First-principles data

monoclinic HfO2 (101) twin boundary, Zr on Hf site, q = 0, 1 solute atom per 0.82 nm² / GGA-PBEsol (remark: not checked against measurements) / ΔE_seg for the lowest-energy segregation site, bulk HfO2 substitutional reference (negative = attractive): -0.04 eV